## tetragonal ordered W0.5Mo0.5Al in P4mm, neutral antisite W on the Mo sublattice, supercell of 32 atoms
DFT (r2SCAN) results
density of states within about 0.4 eV of the Fermi level: 0.478 states/eV per atom

## tetragonal Ga5YLa4 in P4/mmm
PET-MAD-S 1.6 (machine-learned potential) results
remark: doubtful: it relaxed to a cell whose proportions differ from the given one's by over 8%; without LO-TO splitting
highest zone-center phonon: 149 cm⁻¹